First-principles data

monoclinic Sc$_{4}$TiVPt$_{6}$ [C2/m] was studied in AM05, where its net magnetic moment μ equals 0.25 μB per atom.
Within PBEsol, L12 TiCo$_{3}$ [Pm$\bar{3}$m] (-3.6% (111) biaxial strain, out-of-plane dimension fixed) is found to have a net magnetic moment μ of 0.03 μB per atom.
cubic Tl$_{2}$MoCl$_{6}$ [Fm$\bar{3}$m] was studied in HSE06, where its net magnetic moment μ equals 0.22 μB per atom.
Within PBEsol, orthorhombic Fe$_{3}$MnCo$_{2}$ [Cmmm] (remark: doubtful) is found to have a net magnetic moment μ of 0.54 μB per atom.
tetragonal CoAlGe [P4/nmm] was studied in LDA, where its net magnetic moment μ equals 0.00 μB per atom.
tetragonal BaLaCoO$_{4}$ [I4mm] was studied in r2SCAN, where its net magnetic moment μ equals 0.42 μB per atom.
monoclinic Na$_{3}$CrMo$_{2}$O$_{6}$ [C2/m] was studied in OFR2 (remark: not the ground state), where its net magnetic moment μ equals 0.25 μB per atom.
cubic Mn$_{4}$Pt$_{4}$BiSb$_{3}$ [P$\bar{4}$3m] was studied in HSE06, where its net magnetic moment μ equals 1.41 μB per atom.
Cs2BaMnBr6 [P-3m1] was studied in HSE06, where its net magnetic moment μ equals 0.50 μB per atom.
Within HSE06, cubic CrMn$_{2}$Ga [Fm$\bar{3}$m] (remark: doubtful) is found to have a net magnetic moment μ of 1.08 μB per atom.
CrNiF6 [R-3] was studied in LAK, where its net magnetic moment μ equals 0.00 μB per atom.
Within SOGGA, tetragonal IrWO$_{4}$ [I4$_{1}$md] is found to have a net magnetic moment μ of 0.00 μB per atom.
trigonal Cu3CeBi2 [P-3m1, No. 164] was studied in LDA, where its net magnetic moment μ equals 0.15 μB per atom.
NaFeO3 [R-3] was studied in HSE06, where its net magnetic moment μ equals 0.00 μB per atom.
orthorhombic ZnVAlO$_{4}$ [Imma] was studied in HSE06, where its net magnetic moment μ equals 0.29 μB per atom.
Eu4AgAs [Cmmm] was studied in LDA, where its net magnetic moment μ equals 4.81 μB per atom.
Within LDA, rhombohedral V$_{3}$Mo$_{3}$Au$_{2}$ [R32] is found to have a net magnetic moment μ of 0.17 μB per atom.
Within HSE06, tetragonal Er$_{2}$BiS$_{2}$ [I4/mmm] is found to have a net magnetic moment μ of 1.40 μB per atom.
tetragonal SrCuCl$_{4}$ [I4/mcm] was studied in revTPSS (remark: not the ground state), where its net magnetic moment μ equals 0.17 μB per atom.
rhombohedral YCrF$_{6}$ [R$\bar{3}$] ((0001) biaxial strain, ε = -3%) was studied in PBE0, where its net magnetic moment μ equals 0.38 μB per atom.
VNi2Zn [P4/mmm] (on the lattice of VRu2Zn) was studied in PBEsol+SOC, where its net magnetic moment μ equals 0.40 μB per atom.
orthorhombic Mn$_{2}$OSe [Fdd2] was studied in r²SCAN+rVV10, where its net magnetic moment μ equals 0.00 μB per atom.
monoclinic MnVCo$_{6}$Ga$_{4}$ [C2/m] was studied in r²SCAN+rVV10 (remark: doubtful), where its net magnetic moment μ equals 0.58 μB per atom.
orthorhombic Fe$_{2}$NiPd [Cmmm] (lattice parameters set to Fe$_{2}$PtPd values) was studied in r2SCAN, where its net magnetic moment μ equals 1.84 μB per atom.
Within PBEsol, Hf2ZrTa3Cr6 [Cmmm] is found to have a net magnetic moment μ of 0.28 μB per atom.
Within LDA, Hf2TiMnAl3 [P6mm] is found to have a net magnetic moment μ of 0.00 μB per atom.
rhombohedral Ta$_{2}$Mn$_{3}$Si [R$\bar{3}$m] was studied in HSE06, where its net magnetic moment μ equals 1.36 μB per atom.
tetragonal Cs$_{2}$MoOF$_{5}$ [I4mm] was studied in r²SCAN+SOC, where its net magnetic moment μ equals 0.11 μB per atom.
Within LDA, BaMn2Sb2O [P4/mmm] (on the lattice of BaMn2As2O) is found to have a net magnetic moment μ of 0.00 μB per atom.
tetragonal Cr$_{3}$WSb$_{8}$ [P422] ((110) biaxial strain, ε = -1.2%) was studied in r²SCAN+rVV10, where its net magnetic moment μ equals 0.78 μB per atom.
Within r2SCAN, tetragonal Pb$_{2}$Fe$_{2}$OS$_{2}$F$_{2}$ [I4/mmm] (4 GPa) (remark: doubtful: two programs disagree under PBEsol) is found to have a net magnetic moment μ of 0.89 μB per atom.
tetragonal Ti$_{3}$Cu$_{2}$Zn [P4/mmm] (lattice parameters set to Sc$_{3}$Cu$_{2}$Zn values) was studied in LAK, where its net magnetic moment μ equals 0.50 μB per atom.